gaseous CoCp(CO)(OH2)⁺, doublet, cation of: aqua(carbonyl)(cyclopentadienyl)cobalt | r2SCAN-D4//ωB97X-D3(BJ) | quartet-state electronic energy with respect to the doublet state: 0.79 eV
Ge3≡Ge• dangling bond near the HfO2/Ge(001) interface, 0.7 Å into the Ge from interface 2, the lower (001) face of Ge against HfO2, total charge 0, reaction: Ge-H + HF → Ge-F + H2 | r2SCAN+rVV10 (remark: one path at one site in one model; an end point may not be fully relaxed; more than one step, with one saddle converged; HSE06 and r2SCAN have different tops; not checked against measurements) | ΔE_TS relative to a lone neutral passivated DB and HF gas: 0.42 eV
shorted MIM capacitor with a wurtzite Al0.67Sc0.33N(0001) dielectric and Mo(110) electrodes, 8 cation planes thick, ordered alloy with zigzag chains of the rarer cation, at -1% biaxial strain, bcc Mo strained to fit the film, abrupt single-domain model | RPBE on r2SCAN+rVV10 geometries (remark: not checked against measurements; the electrode is strained by up to 5.3%) | out-of-plane E-field in the film (negative if depolarizing): -0.4 MV/cm
CH3 adsorbed on (321)-oriented molybdenum after prior adsorption of 2.4 C₅H₅ groups per nm², slab area 1.67 × 10⁻¹⁴ cm² per cell | optB88-vdW//rev-vdW-DF2 (remark: the same calculation in rev-vdW-DF2 missed its lab check on clean surfaces; the layer has a lower arrangement that the search missed; the clean surface was searched harder than the layer; the clean surface's cell may differ in width) | adsorption energy penalty vs. the clean surface (positive = weaker binding): 0.39 eV